Formula  Symmetry  Theory  Result  experimental value
α-SnO  P4/nmm  rev-vdW-DF2  calculated density 6.243 g/cm³; mean NN distance 2.246 Å; lattice parameter a 3.846 Å; length of lattice vector c 4.845 Å; average Sn-site bond length (4 nearest neighbors) 2.246 Å  density = 6.446 g/cm³ (tetragonal), a = 3.796 Å (litharge type (B10))
cubic YLi3 intermetallic  Fm-3m  GGA-PBEsol  calculated density 2.005 g/cm³; mean NN distance 3.090 Å; lattice parameter a 7.137 Å; average Li-site bond length (8 nearest neighbors) 3.090 Å  -
trigonal Fe3Co4Ni2Ge3 (iron cobalt nickel germanide)  P-3m1  GGA-PBE  calculated density 8.628 g/cm³; mean NN distance 2.471 Å; lattice parameter a 4.061 Å; length of lattice vector c 9.952 Å; average distance from the Ge site to its first coordination shell 2.612 Å  -
rhombohedral ZnPbSSe  R3m  rev-vdW-DF2  calculated density 5.727 g/cm³; mean NN distance 2.538 Å; lattice parameter a 3.951 Å; length of lattice vector c 24.68 Å; average Zn-site bond length (4 nearest neighbors) 2.420 Å  -